{"formula": "zincblende gallium(III) arsenide", "case": "N-O pair (N_As–O_As), charge 0, spin 1/2, about Cs symmetry, nucleus: As with 4 Ga at 2.45 to 2.46 Å, 6.28 Å from the atom with the most spin, mean of 2 alike", "xc": "HSE06", "remark": "this charge is never the stable one; the isotropic part lacks core polarization; in a test radical the isotropic part was over 25% off the all-electron value", "⁷⁵As A-tensor principal value closest to zero [MHz]": 31.9, "intermediate-magnitude principal value of the ⁷⁵As hyperfine tensor [MHz]": 32.8, "principal HFCC A(⁷⁵As), greatest in magnitude [MHz]": 47.6}